When YScSi2O7 (space group C2) is calculated with r2SCAN, the shortest distance from Sc to its first shell of neighbours is 2.106 Å and the longest distance from Sc to its first shell of neighbours is 2.145 Å. We ran r2SCAN on Sc2AlIn3N6 (space group C2/m) and found that its shortest distance from Sc to its first shell of neighbours is 2.231 Å and its longest distance from Sc to its first shell of neighbours is 2.259 Å. We ran PBE on InSc6YN8 (space group C2/m) and found that its shortest distance from Sc to its first shell of neighbours is 2.210 Å and its longest distance from Sc to its first shell of neighbours is 2.337 Å. When InSc2Y3N6 (space group Pm) is calculated with PBEsol, the shortest distance from Sc to its first shell of neighbours is 2.235 Å and the longest distance from Sc to its first shell of neighbours is 2.373 Å.